DFT results

When BaSrZr2O6 (Cmcm) (-0.8% biaxial strain in the (001) plane) is calculated with r²SCAN, the lattice constant a is 8.236 Å, the b-axis lattice constant is 8.299 Å, the c-axis length is 8.358 Å, the mass density is 5.853 g cm⁻³, the average distance from each atom to its closest neighbor is 2.216 Å and the shortest bond length from O to its first coordination sphere is 2.084 Å.
When sodium lanthanum titanate (NaLaTi2O6) (Fm-3m, No. 225) (at 12 GPa) is calculated with GGA-PBE, the lattice constant a is 7.646 Å, the mass density is 5.255 g cm⁻³, the average distance from each atom to its closest neighbor is 2.070 Å and the avg. NN distance at the Ti site (6 neighbors) is 1.911 Å.